{"compound": "added yttrium atom in sp²-hybridized amorphous BN", "system": "charge +3, mean over cells' lowest sites", "method": "DFT-r2SCAN", "remark": "the glass is a bond-switching model", "atoms-in-molecules (AIM) charge on Y [e]": 2.13, "net spin magnetization [μ_B]": 0.0}